First-principles data

1. Ti3InN (space group Pm-3m), (100) surface: r²SCAN E_ads(Cl) from r2SCAN -2.753 eV
2. In15BiAg16Se16S16 (space group C2), (1 0 -1)-oriented surface: r²SCAN surface energy σ 0.57 J/m2
3. Al3Pd4Mn (space group R-3m), (01-18)-oriented surface: r²SCAN surface energy σ 1.39 J/m2
4. V3Ni3Li4Sb2O16 (space group C2/m): r2SCAN+U shear modulus G 66 GPa, elastic modulus 166 GPa
5. Sn2AgTe3 (space group Immm), (1 0 3)-oriented surface, sites: 1: the study of adsorption in the RPA (on RPBE's orbitals and r2SCAN+rVV10's structures) CO adsorption energy (RPA) 0.07 eV
6. CuCrO4 (copper chromate) (space group Cmcm): r2SCAN+U+rVV10 atomic volume 11.5 Å3/atom
7. Zr5Ge4 (space group P63/mcm), (11-21)-oriented surface: r²SCAN surface energy σ 1.78 J/m2
8. Y4C2Se (space group R-3m): rev-vdW-DF2 atomic volume 21.5 Å3/atom
9. TiCa6O8 (space group Fm-3m), (2 1 0)-oriented surface: r²SCAN surface energy σ 1.22 J/m2
10. ZnBeSi2As4 (space group I-4), substitutional germanium on the arsenic site: r2SCAN, against HSE06's band edges acceptor charge transition level referenced to the VBM 0.24 eV, depth of the defect's deepest level from the nearer band edge 0.24 eV
11. Ti6ON2 (space group Pnnm), (0 1 3)-oriented surface: r²SCAN work function Φ 3.12 eV
12. HfBa6O8 (space group Fm-3m): r²SCAN bulk modulus B0 80 GPa
13. PdZr5Sb3 (space group P63/mcm): r²SCAN magnetic moment 0.00 μB per atom
14. Ga2HgSe2 (space group R-3m), (0001)-oriented surface: r2SCAN+rVV10 depth of the conduction band minimum below the vacuum level in semilocal DFT 4.13 eV, ionization potential (semilocal DFT) 5.47 eV
15. CrGaTeO6 (space group P42nm): r2SCAN+rVV10 magnetic moment 0.00 μB per atom
16. Fe3CoAl4 (space group P4/mmm), (110) surface: RPBE Ead of S using RPBE -1.82 eV
17. V2Ti2C3 (space group C2/m), isolated As impurity: r²SCAN C-site substitutional solution enthalpy of As 2.15 eV, solution energy of As on the C site at saturation 3.68 eV, relaxation volume of As on the C site 14.1 Å³
18. Cu4ScLa (space group P6/mmm), (10-12)-oriented surface: r²SCAN work function Φ 3.39 eV
19. Rh2Th5 (space group C2/c), (1 1 1)-oriented surface: r²SCAN work function Φ 2.91 eV
20. ZnCd4Se5 (space group I-4): HSE computed energy gap 1.60 eV
21. NiSnO3 (nickel(II) stannate) (space group R3c): r2SCAN+U atomic volume 11.0 Å3/atom
22. NaPb7Sn8Te16 (space group Cm), no spin: HSEsol atomic volume 32.0 Å3/atom
23. GaIn7O12 (space group C2/c): derived from a search for surface states (r2SCAN) (remark: may differ on a face or cut of like energy) surface-to-bulk band gap ratio (semilocal DFT) 81 %
24. GaBaN (space group P4/nmm): r²SCAN heat of formation -0.58 eV/atom